| formula | system | method | remark | log10 of the rate constant in cm³ molecule⁻¹ s⁻¹ (100 °C, high-pressure limit) | log10 of the rate constant in cm³ molecule⁻¹ s⁻¹ (200 °C, high-pressure limit) | log10 of the rate constant in cm³ molecule⁻¹ s⁻¹ (300 °C, high-pressure limit) | log10 of the rate constant in cm³ molecule⁻¹ s⁻¹ (400 °C, high-pressure limit) |
|---|---|---|---|---|---|---|---|
| the gas-phase abstraction Ti(CH3CH(CH3)O)4 + CH3 → Ti(CH3CH(CH3)O)3(CH3C(CH3)O) + CH4 | - | transition-state theory with Eckart tunneling on r²SCAN-D4//ωB97X-D3(BJ) | not checked against measurements | -14.0 | -13.8 | -13.5 | -13.3 |
| gas-phase ligand exchange Ni(acac)2 + Al(CH3)3 → Ni(acac)(CH3) + Al(acac)(CH3)2 | acac: acetylacetonate | transition-state theory with Eckart tunneling on PBE0-D3(BJ)//ωB97X-D3(BJ) | not checked against measurements; a ground state's spin is unsure; overstated, as the saddle lies below the reactants | -11.9 | -12.9 | -13.5 | -13.9 |